Calculated properties

DFT-LDA run on SnSi7 in Amm2, Bi substituting for Sn, 1 in 4 finished: energy of substitution = 1.0 eV
DFT (PBE) run on K₆Si₂O₇ in P2₁/c, neutral H in an interstitial position (Hᵢ), 30 atoms/cell (remark: doubtful: the moment doesn't fit the electron count, so bands are partly filled on this k-mesh) finished: theoretical largest eigenvalue gap in the neighborhood of the Fermi level = 2.847 eV, theoretical HOMO-LUMO gap = 0.000 eV
DFT (PBEsol) run on TiSi₂O₆ in C222, neutral Si-on-Ti antisite defect (Si_Ti), 36 atoms/cell finished: mean outward NN displacement Δr around the defect = -0.162 angstrom, maximum host-atom displacement = 0.243 angstrom
optB88-vdW run on AgCuIn₄ in Cmme, (1 1 0)-oriented surface, slab thickness = 4.7 Å finished: E_vac − E_F = 4.4 eV
PET-OMat-S (machine-learned potential) run on Ni₂AsBi in P6̄m2 finished: VRH shear modulus G = 27.89 GPa, Young's modulus (Voigt–Reuss–Hill average) = 76.95 GPa, C11 = 145.0 GPa, C12 = 81.95 GPa, C13 = 92.70 GPa, C33 = 133.7 GPa
DFT (PBEsol) run on Ga₂NAs in R3m, (112̄0)-oriented surface, slab thickness = 3.6 Å finished: electron affinity χ = 3.5 eV
DFT-LDA run on TiMoS₂Se₂ in P3m1, neutral Mo-site vacancy (V_Mo) (next to 3 S and 3 Se), 36 atoms/cell finished: near-Fermi-level density of states (DOS, window half-width ≈ 0.4 eV) = 0.487 states/eV per atom
rev-vdW-DF2 run on Hf2InC MAX phase in P63/mmc finished: near-Fermi-level density of states (DOS, window half-width ≈ 0.4 eV) = 0.268 states/eV per atom
DFT (PBEsol) run on Cd₂PI in R3m finished: a-axis lattice constant = 4.350 angstrom, unit-cell parameter c = 22.61 angstrom, calculated density = 5.147 g/cm^3, average distance from each atom to its closest neighbor = 2.590 angstrom, minimum distance between any two atoms = 2.441 angstrom
LAK run on V2Te3 in R-3 (remark: doubtful: it includes the strain energy of another functional's geometry) finished: formation enthalpy = -0.5 eV/atom
WC run on Zr2RuPtNi2Si4 in C222 (remark: doubtful: it includes the strain energy of another functional's geometry) finished: enthalpy of mixing ΔH_mix from the I4̄m2 end members ZrRuNiSi₂ and ZrPtNiSi₂ = -8.977 meV per atom
PBE+D3 run on Ge3N4 in I-43d, neutral N vacancy, 28-atom cell, N-rich (remark: doubtful: it includes the strain energy of another functional's geometry) finished: defect formation energy = 2.4 eV
DFT-LDA run on ordered Ge₂.₅Si₀.₅N₄ in Pm, neutral H in an interstitial position (Hᵢ), relative to the pure elements, supercell of 28 atoms (remark: doubtful: it includes the strain energy of another functional's geometry) finished: defect formation energy = 1.6 eV
WC run on Cd2SeTe in P3m1, (11-20) surface, 9.1 Å film finished: electron affinity χ = 3.9 eV
r2SCAN meta-GGA run on LaY₅Ta₂O₁₄ in C2/m finished: formation enthalpy = -3.8 eV/atom
r2SCAN meta-GGA run on ordered In₀.₇₅Ga₀.₂₅Te in I4̄2m, (1 0 0)-oriented surface, slab thickness = 4.1 Å finished: average distance from each atom to its closest neighbor = 2.896 angstrom, film thickness measured between the outermost atomic centers = 2.875 angstrom, minimum distance between any two atoms = 2.669 angstrom